Simulation summary

HfF4 on β-Si3N4(0001) (6.0 F/nm², 6.0 NH/nm²), adsorbed without dissociation, 0.67/nm²
functional: HSE06-D3//r2SCAN+rVV10
remark: not checked against measurements
E_ad (negative values indicate attraction to the surface): -0.75 eV